Computed values

DD-PBE0 on HSE06 geometries predicts that a nearest-neighbor V_{O}–V_{In} pair in c-indium oxide (charge 0, spin 1/2, on the In site with 6 O at a mean 2.19 Å, about C1 symmetry) (remark: this charge is never the stable one) has a total net spin on indium atoms of -0.02 electrons and a total net spin on oxygen atoms of 1.02 electrons.
DD-PBE0 on HSE06 geometries gives the point defect In_{i} in zinc-blende indium phosphide (charge +2, spin 1/2, about Td symmetry) a total net spin on indium atoms of 0.55 electrons and a total net spin on phosphorus atoms of 0.45 electrons.
HSE06 hybrid DFT gives a nearest-neighbor Zn_{Si}–In_{Si} pair in silicon-I (charge 0, spin 1/2, about Cs symmetry) (remark: the cell is far too small for this state) a total net spin on indium atoms of 0.02 electrons, a total net spin on silicon atoms of 0.91 electrons and a total net spin on zinc atoms of 0.08 electrons.